vdW-DF3-opt2 run on 4H-ZnS in P63mc, -2.4% uniaxial strain along [11-20] finished: E_strained − E_unstrained = 3.737 meV per atom, longitudinal stress in uniaxial tension (+) or compression (−) = -2.252 GPa
PET-OMat-S (machine-learned potential) run on Al3GaO6 in Pc, +2% uniaxial strain along [010] finished: E_strained − E_unstrained = 3.622 meV per atom, longitudinal stress in uniaxial tension (+) or compression (−) = 6.362 GPa
DFT (LDA) run on Mg2Cd3S5 in Imm2, +2% biaxial strain in the (100) plane, other dimensions held finished: E_strained − E_unstrained = 8.099 meV per atom, mean biaxial stress (tension positive) = 2.652 GPa
r²SCAN+rVV10 run on AgAuS in P21/m, -1% biaxial strain in the (100) plane finished: E_strained − E_unstrained = 1.028 meV per atom, mean biaxial stress (tension positive) = -0.735 GPa